Calculated properties

## non-crystalline SiO₂ carrying 4.1 OH per nm² of surface, C atom (in C4H11O3Si; bonded to 2 H, O and C; one of 2 alike) of the adsorbed product of the step O-Si(OEt)3* + H2O → O-Si(OH)(OEt)2* + EtOH (earlier: Si(OEt)4 binds at O-H and loses OEt as EtOH), 0.69 nm⁻² coverage
r2SCAN ΔSCF on r2SCAN+rVV10 geometries results
remark: not checked against measurements; one small patch, and a learned potential made the glass; the surface is metastable, as it has a lower form; the product may have lower forms
core-level C 1s binding-energy shift (relative to C bonded to 2 H, O and C in gaseous Si(OEt)4): 0.14 eV
initial-state part of the C 1s shift (relative to C bonded to 2 H, O and C in gaseous Si(OEt)4): 0.55 eV
final-state (screening) part of the C 1s shift (relative to C bonded to 2 H, O and C in gaseous Si(OEt)4): -0.41 eV